With r²SCAN, we obtain for VGeAs (space group I4mm) a DOS near E_F (about ±0.2 eV) of 0.509 states/eV per atom and a Fermi-surface average of v_F of 3.327 10⁵ m/s.
Calculations on niobium diphosphide (NbP2) (space group Immm) with WC yield a DOS near E_F (about ±0.2 eV) of 0.144 states/eV per atom.
With mBEEF, we obtain for Ti3Sn intermetallic (space group Pm-3n) a DOS near E_F (about ±0.2 eV) of 1.611 states/eV per atom.
Calculations on tungsten diphosphide (WP2) (space group Cmc2_1) (-1% (100) biaxial strain) with mTASK yield a DOS near E_F (about ±0.2 eV) of 0.158 states/eV per atom.
Calculations on yttrium silver germanide (Y2AgGe) (space group Amm2) (using the Y2AgSi cell parameters) with WC yield a DOS near E_F (about ±0.2 eV) of 0.728 states/eV per atom and a Fermi-surface average of v_F of 2.652 10⁵ m/s.
Calculations on Ge2SeTe (space group I-42d) with WC yield a DOS near E_F (about ±0.2 eV) of 0.436 states/eV per atom.
Calculations on Ta5V intermetallic (space group P4/mmm) with HSEsol yield a DOS near E_F (about ±0.2 eV) of 1.129 states/eV per atom.
Calculations on ScHfIr2 (space group Fm-3m) with r²SCAN yield a DOS near E_F (about ±0.2 eV) of 0.745 states/eV per atom, a Fermi-surface average of v_F of 5.100 10⁵ m/s, a Drude plasma energy ħω_p averaged over directions of 6.294 eV and a ρ_0λ averaged over transport directions of 7.740 10⁻¹⁶ Ω m².